{"formula": "ZrO2(-111) (monoclinic, clean surface)", "case": "Cl atom (bonded to Si; Cl-Si 2.04 Å; one of 2 alike) of intact adsorbed Si2Cl6, θ = 0.75 nm⁻²", "xc": "PBEsol ΔSCF on r2SCAN+rVV10 geometries", "remark": "not checked against measurements; at best metastable, as a reacted form is lower", "core-level Cl 2p3/2 binding-energy shift (relative to Cl bonded to Si in gaseous Si2Cl6) [eV]": -1.65}
{"formula": "clean (100)-oriented TiN surface", "case": "Cl atom (bonded to Ge, and to Ti of the surface; one of 4 alike) of intact adsorbed GeCl4, θ = 0.86 nm⁻²", "xc": "RPBE ΔSCF on r2SCAN+rVV10 geometries", "remark": "not checked against measurements; partly dissociated, with a bond stretched by over 18%", "core-level Cl 2p3/2 binding-energy shift (relative to Cl bonded to Ge in gaseous GeCl4, after adding the adsorbate-free surface's work function) [eV]": -4.96}
{"formula": "HfO2(-111) (monoclinic, clean surface)", "case": "Cl atom (in Cl4Nb; bonded to Nb, and to Hf of the surface; one of 3 alike) of reacted NbCl5 (split into Cl4Nb (on Hf and O) and Cl (on Hf)), θ = 0.76 nm⁻²", "xc": "HSE06 ΔSCF on r2SCAN+rVV10 geometries", "remark": "not checked against measurements; other products may be lower", "core-level Cl 2p3/2 binding-energy shift (relative to Cl bonded to Nb in gaseous NbCl5, a mean over 5 such atoms) [eV]": -1.92}
{"formula": "(0001) face of AlN with three quarters of its outermost aluminum atoms bound to OH and the remainder to H2O", "case": "Cl atom (bonded to Si; accepting an H bond from O; one of 2 alike) of intact adsorbed SiCl4, θ = 1.00 nm⁻²", "xc": "PBEsol ΔSCF on r2SCAN+rVV10 geometries", "remark": "not checked against measurements; the slab has an unscreened polarization field; the surface is metastable, as it has a lower form; partly dissociated, with a bond stretched by over 18%; a bond of the surface opens", "core-level Cl 2p3/2 binding-energy shift (relative to Cl bonded to Si in gaseous SiCl4) [eV]": -2.50}
{"formula": "Ir(111) (clean surface)", "case": "Cl atom (in Cl4W; bonded to W) of the adsorbed product of the step WCl5 → WCl4* + Cl*, θ = 0.98 nm⁻²", "xc": "r2SCAN ΔSCF on r2SCAN+rVV10 geometries", "remark": "not checked against measurements; the product may have lower forms", "core-level Cl 2p3/2 binding-energy shift (relative to Cl bonded to H in gaseous HCl, after adding the adsorbate-free surface's work function) [eV]": -3.74, "initial-state part of the Cl 2p3/2 shift (relative to Cl bonded to H in gaseous HCl, after adding the adsorbate-free surface's work function) [eV]": 0.23, "final-state (screening) part of the Cl 2p3/2 shift (relative to Cl bonded to H in gaseous HCl, after adding the adsorbate-free surface's work function) [eV]": -3.97}
{"formula": "gaseous germanium tetrachloride (GeCl4)", "case": "Cl atom (bonded to Ge; one of 4 alike), molecule in vacuo", "xc": "all-electron r2SCAN ΔSCF on r2SCAN+rVV10 geometries", "core-level Cl 2p3/2 binding-energy shift (relative to Cl bonded to H in gaseous HCl) [eV]": -0.83}
{"formula": "clean (110)-oriented RuAl surface", "case": "Cl atom (in Cl4Ta; bonded to Ta; one of 2 alike) of reacted TaCl5 (split into Cl4Ta (on Al and Ru) and Cl (on Al and Ru)), θ = 1.00 nm⁻²", "xc": "RPBE ΔSCF on r2SCAN+rVV10 geometries", "remark": "not checked against measurements; other products may be lower", "core-level Cl 2p3/2 binding-energy shift (relative to Cl bonded to Ta in gaseous TaCl5, a mean over 5 such atoms, after adding the adsorbate-free surface's work function) [eV]": -2.63}
{"formula": "bare amorphous Al2O3", "case": "Cl atom (bonded to Al, and to Al of the surface; Cl-Al 2.28 Å, Cl-surface Al 2.29 Å) of intact adsorbed AlCl3, coverage 0.90 per nm²", "xc": "PBEsol ΔSCF on r2SCAN+rVV10 geometries", "remark": "not checked against measurements; one small patch, and a learned potential made the glass; partly dissociated, with a bond stretched by over 18%; a bond of the surface opens", "core-level Cl 2p3/2 binding-energy shift (relative to Cl bonded to Al in gaseous AlCl3) [eV]": -0.53}
{"formula": "β-Si3N4(10-10) with 4.5 NH2 and 4.5 NH per nm²", "case": "Cl atom (bonded to Al; accepting an H bond from N; one of 3 alike) of intact adsorbed AlCl3, coverage 0.76 per nm²", "xc": "HSE06 ΔSCF on r2SCAN+rVV10 geometries", "remark": "not checked against measurements", "core-level Cl 2p3/2 binding-energy shift (relative to Cl bonded to Al in gaseous AlCl3) [eV]": -4.01}
{"formula": "W(110) (clean surface)", "case": "Cl atom (bonded to 3 W of the surface; one of 3 alike) of reacted WOCl4 (split into ClOW (on W) and 3 × Cl (on W)), θ = 0.88 nm⁻²", "xc": "r2SCAN ΔSCF on r2SCAN+rVV10 geometries", "remark": "not checked against measurements; other products may be lower", "core-level Cl 2p3/2 binding-energy shift (relative to Cl bonded to W in gaseous WOCl4, after adding the adsorbate-free surface's work function) [eV]": -1.56, "initial-state part of the Cl 2p3/2 shift (relative to Cl bonded to W in gaseous WOCl4, after adding the adsorbate-free surface's work function) [eV]": 1.03, "final-state (screening) part of the Cl 2p3/2 shift (relative to Cl bonded to W in gaseous WOCl4, after adding the adsorbate-free surface's work function) [eV]": -2.59}
{"formula": "clean diamond(100) in the symmetric-dimer (2×1) structure", "case": "Cl atom (bonded to Hf; Cl-Hf 2.35 Å) of intact adsorbed HfCl4, θ = 0.99 nm⁻²", "xc": "HSE06 ΔSCF on r2SCAN+rVV10 geometries", "remark": "not checked against measurements; a lower magnetic state wasn't used", "core-level Cl 2p3/2 binding-energy shift (relative to Cl bonded to Hf in gaseous HfCl4) [eV]": -1.96}
{"formula": "hydroxylated anatase TiO2(001) slab with 4.7 terminally bound OH per nm² of surface", "case": "Cl atom (bonded to Ti, and to Ti of the surface; accepting an H bond from O; one of 2 alike) of intact adsorbed TiCl4, θ = 0.78 nm⁻²", "xc": "r2SCAN ΔSCF on r2SCAN+rVV10 geometries", "remark": "not checked against measurements; the real surface's full reconstruction is left out; a bond of the surface opens", "core-level Cl 2p3/2 binding-energy shift (relative to Cl bonded to Ti in gaseous TiCl4) [eV]": -1.39, "initial-state part of the Cl 2p3/2 shift (relative to Cl bonded to Ti in gaseous TiCl4) [eV]": -0.13, "final-state (screening) part of the Cl 2p3/2 shift (relative to Cl bonded to Ti in gaseous TiCl4) [eV]": -1.26}
{"formula": "Pt(111) (clean surface)", "case": "Cl atom (bonded to 3 Pt of the surface) of reacted HCl (split into Cl (on Pt) and H (on Pt)), θ = 0.94 nm⁻²", "xc": "PBEsol ΔSCF on r2SCAN+rVV10 geometries", "remark": "not checked against measurements; other products may be lower", "core-level Cl 2p3/2 binding-energy shift (relative to Cl bonded to H in gaseous HCl, after adding the adsorbate-free surface's work function) [eV]": -2.96}
{"formula": "clean (110)-oriented In0.5Ga0.5As surface", "case": "Cl atom (in Cl5Si2; bonded to Si; one of 5 alike) of reacted Si2Cl6 (split into Cl5Si2 (on As) and Cl (on Ga)), θ = 0.69 nm⁻²", "xc": "HSE06 ΔSCF on r2SCAN+rVV10 geometries", "remark": "not checked against measurements; the alloy is an ordered stand-in; other products may be lower", "core-level Cl 2p3/2 binding-energy shift (relative to Cl bonded to Si in gaseous Si2Cl6) [eV]": -1.33}
{"formula": "Ru(0001) (clean surface)", "case": "Cl atom (bonded to Ta) of intact adsorbed TaCl5, θ = 0.99 nm⁻²", "xc": "PBEsol ΔSCF on r2SCAN+rVV10 geometries", "remark": "not checked against measurements; a charge-transfer final state, so the main line may lie higher", "core-level Cl 2p3/2 binding-energy shift (relative to Cl bonded to Ta in gaseous TaCl5, a mean over 5 such atoms, after adding the adsorbate-free surface's work function) [eV]": -2.97}
{"formula": "silicon (100) surface (2×1) whose dimers each carry one hydrogen atom and one OH group, with all the groups on the same side of the row", "case": "Cl atom (in Cl2S, which has no bond to the surface; bonded to S; one of 2 alike) of reacted SOCl2 (split into Cl2S (with no bond to the surface) and O (on Si)), θ = 0.85 nm⁻²", "xc": "PBEsol ΔSCF on r2SCAN+rVV10 geometries", "remark": "not checked against measurements; the surface is metastable, as it has a lower form; other products may be lower; less sure, as electrons probably drifted into a level that the hole pulls down", "core-level Cl 2p3/2 binding-energy shift (relative to Cl bonded to S in gaseous SOCl2) [eV]": -1.79}
{"formula": "hydroxylated wurtzite ZnO(0001), with 5.6 bridging OH per nm²", "case": "Cl atom (bonded to 2 Zn of the surface; accepting an H bond from O) of reacted HCl (split into Cl (on Zn) and H (on O)), coverage 0.92 per nm²", "xc": "r2SCAN ΔSCF on r2SCAN+rVV10 geometries", "remark": "not checked against measurements; the slab has an unscreened polarization field; other products may be lower", "core-level Cl 2p3/2 binding-energy shift (relative to Cl bonded to H in gaseous HCl) [eV]": -5.50, "initial-state part of the Cl 2p3/2 shift (relative to Cl bonded to H in gaseous HCl) [eV]": -2.58, "final-state (screening) part of the Cl 2p3/2 shift (relative to Cl bonded to H in gaseous HCl) [eV]": -2.92}
{"formula": "bare Ge(100), with buckled dimers (p(2×2))", "case": "Cl atom (bonded to Mo, and to Ge of the surface; one of 4 alike) of intact adsorbed MoOCl4, coverage 0.78 per nm²", "xc": "r2SCAN ΔSCF on r2SCAN+rVV10 geometries", "remark": "not checked against measurements; at best metastable, as a reacted form is lower", "core-level Cl 2p3/2 binding-energy shift (relative to Cl bonded to Mo in gaseous MoOCl4) [eV]": -1.85, "initial-state part of the Cl 2p3/2 shift (relative to Cl bonded to Mo in gaseous MoOCl4) [eV]": -0.13, "final-state (screening) part of the Cl 2p3/2 shift (relative to Cl bonded to Mo in gaseous MoOCl4) [eV]": -1.72}
{"formula": "clean (110)-oriented InP surface", "case": "Cl atom (bonded to In of the surface) of the adsorbed product of the step TiCl4 → TiCl3* + Cl*, θ = 0.68 nm⁻²", "xc": "r2SCAN ΔSCF on r2SCAN+rVV10 geometries", "remark": "not checked against measurements; the product may have lower forms", "core-level Cl 2p3/2 binding-energy shift (relative to Cl bonded to Ti in gaseous TiCl4) [eV]": -3.48, "initial-state part of the Cl 2p3/2 shift (relative to Cl bonded to Ti in gaseous TiCl4) [eV]": -1.90, "final-state (screening) part of the Cl 2p3/2 shift (relative to Cl bonded to Ti in gaseous TiCl4) [eV]": -1.58}
{"formula": "α-cristobalite SiO2(101) slab terminated by 2.4 Me3SiO and 2.4 OH groups per nm² of surface", "case": "Cl atom (bonded to Si; accepting an H bond from O; one of 2 alike) of intact adsorbed SiCl2, θ = 0.61 nm⁻²", "xc": "r2SCAN ΔSCF on r2SCAN+rVV10 geometries", "remark": "not checked against measurements; one of several forms of this termination; at best metastable, as a reacted form is lower", "core-level Cl 2p3/2 binding-energy shift (relative to Cl bonded to Si in gaseous SiCl2) [eV]": -2.26, "initial-state part of the Cl 2p3/2 shift (relative to Cl bonded to Si in gaseous SiCl2) [eV]": -1.21, "final-state (screening) part of the Cl 2p3/2 shift (relative to Cl bonded to Si in gaseous SiCl2) [eV]": -1.05}
{"formula": "uncovered (111) face of CoSi2 with a terminal silicon–cobalt–silicon trilayer", "case": "Cl atom (bonded to Si of the surface; one of 2 alike) of reacted PCl3 (split into P (on Co and Si), 2 × Cl (on Si) and Cl (on Co and Si)), θ = 0.91 nm⁻²", "xc": "r2SCAN ΔSCF on r2SCAN+rVV10 geometries", "remark": "not checked against measurements; other products may be lower", "core-level Cl 2p3/2 binding-energy shift (relative to Cl bonded to P in gaseous PCl3, after adding the adsorbate-free surface's work function) [eV]": -2.76, "initial-state part of the Cl 2p3/2 shift (relative to Cl bonded to P in gaseous PCl3, after adding the adsorbate-free surface's work function) [eV]": -0.38, "final-state (screening) part of the Cl 2p3/2 shift (relative to Cl bonded to P in gaseous PCl3, after adding the adsorbate-free surface's work function) [eV]": -2.38}
{"formula": "clean (10-10)-oriented GaN surface", "case": "Cl atom (bonded to Ti, and to Ga of the surface; one of 4 alike) of intact adsorbed TiCl4, θ = 1.01 nm⁻²", "xc": "PBEsol ΔSCF on r2SCAN+rVV10 geometries", "remark": "not checked against measurements; partly dissociated, with a bond stretched by over 18%", "core-level Cl 2p3/2 binding-energy shift (relative to Cl bonded to Ti in gaseous TiCl4) [eV]": -2.16}
{"formula": "bare β-Ga2O3(010)", "case": "Cl atom (bonded to Hf, and to 2 Ga of the surface) of intact adsorbed HfCl4, coverage 0.73 per nm²", "xc": "HSE06 ΔSCF on r2SCAN+rVV10 geometries", "remark": "not checked against measurements; the surface is metastable, as it has a lower form; at best metastable, as a reacted form is lower; a bond of the surface opens", "core-level Cl 2p3/2 binding-energy shift (relative to Cl bonded to Hf in gaseous HfCl4) [eV]": -0.38}
{"formula": "bare bixbyite In2O3(111)", "case": "Cl atom (in Cl2HSi; bonded to Si; Cl-Si 2.11 Å) of reacted SiHCl3 (split into Cl2HSi (on O) and Cl (on In)), coverage 0.56 per nm²", "xc": "HSE06 ΔSCF on r2SCAN+rVV10 geometries", "remark": "not checked against measurements; other products may be lower", "core-level Cl 2p3/2 binding-energy shift (relative to Cl bonded to Si in gaseous SiHCl3) [eV]": -0.83}
{"formula": "(100) surface of Si0.5Ge0.5 with each dimer capped by OH at silicon and H at germanium, the groups alternating sides along the row", "case": "Cl atom (in Cl5Si2; bonded to Si; one of 5 alike) of the adsorbed product of the step O-H* + Si2Cl6 → O-Si(SiCl3)Cl2* + HCl (SiCl3 = trichlorosilyl), θ = 0.82 nm⁻²", "xc": "PBEsol ΔSCF on r2SCAN+rVV10 geometries", "remark": "not checked against measurements; one random arrangement of the alloy; the product may have lower forms", "core-level Cl 2p3/2 binding-energy shift (relative to Cl bonded to Si in gaseous Si2Cl6) [eV]": -1.62}
{"formula": "bare Co(0001)", "case": "Cl atom (bonded to 3 Co of the surface; one of 2 alike) of reacted SOCl2 (split into S (on Co), O (on Co) and 2 × Cl (on Co)), coverage 1.19 per nm²", "xc": "PBEsol ΔSCF on r2SCAN+rVV10 geometries", "remark": "not checked against measurements; other products may be lower", "core-level Cl 2p3/2 binding-energy shift (relative to Cl bonded to S in gaseous SOCl2, after adding the adsorbate-free surface's work function) [eV]": -2.68}
{"formula": "clean (001) face of TiSi2 in the C54 structure", "case": "Cl atom (bonded to Ti of the surface) of reacted SiH3Cl (split into SiH3 (on Si and Ti) and Cl (on Ti)), θ = 0.64 nm⁻²", "xc": "RPBE ΔSCF on r2SCAN+rVV10 geometries", "remark": "not checked against measurements; the thin slab distorts; the surface is metastable, as it has a lower form; other products may be lower", "core-level Cl 2p3/2 binding-energy shift (relative to Cl bonded to Si in gaseous SiH3Cl, after adding the adsorbate-free surface's work function) [eV]": -4.52}
{"formula": "bare Rh(111)", "case": "Cl atom (bonded to Nb, and to 2 Rh of the surface; one of 2 alike) of intact adsorbed NbCl5, coverage 1.01 per nm²", "xc": "PBEsol ΔSCF on r2SCAN+rVV10 geometries", "remark": "not checked against measurements; at best metastable, as a reacted form is lower", "core-level Cl 2p3/2 binding-energy shift (relative to Cl bonded to Nb in gaseous NbCl5, a mean over 5 such atoms, after adding the adsorbate-free surface's work function) [eV]": -1.84}
{"formula": "amorphous Ta2O5 with 4.7 OH per nm²", "case": "Cl atom (bonded to Ta of the surface; accepting an H bond from O) of reacted HCl (split into Cl (on Ta) and H (on O)), coverage 0.79 per nm²", "xc": "r2SCAN ΔSCF on r2SCAN+rVV10 geometries", "remark": "not checked against measurements; one small patch, and a learned potential made the glass; the surface is metastable, as it has a lower form; other products may be lower", "core-level Cl 2p3/2 binding-energy shift (relative to Cl bonded to H in gaseous HCl) [eV]": -4.51, "initial-state part of the Cl 2p3/2 shift (relative to Cl bonded to H in gaseous HCl) [eV]": -1.88, "final-state (screening) part of the Cl 2p3/2 shift (relative to Cl bonded to H in gaseous HCl) [eV]": -2.63}
{"formula": "bare (0001)-oriented slab of hexagonal La2O3", "case": "Cl atom (in Cl4Si2; bonded to Si; one of 2 alike) of reacted Si2Cl6 (split into Cl4Si2 (on La and O) and 2 × Cl (on La)), θ = 0.83 nm⁻²", "xc": "r2SCAN ΔSCF on r2SCAN+rVV10 geometries", "remark": "not checked against measurements; other products may be lower; a little less sure, as it converged slowly", "core-level Cl 2p3/2 binding-energy shift (relative to Cl bonded to Si in gaseous Si2Cl6) [eV]": -2.27, "final-state (screening) part of the Cl 2p3/2 shift (relative to Cl bonded to Si in gaseous Si2Cl6) [eV]": -0.95}
{"formula": "bare Cu(111)", "case": "Cl atom (bonded to 3 Cu of the surface) of reacted WO2Cl2 (split into ClO2W (on Cu) and Cl (on Cu)), coverage 1.14 per nm²", "xc": "PBEsol ΔSCF on r2SCAN+rVV10 geometries", "remark": "not checked against measurements; other products may be lower", "core-level Cl 2p3/2 binding-energy shift (relative to Cl bonded to W in gaseous WO2Cl2, after adding the adsorbate-free surface's work function) [eV]": -3.59}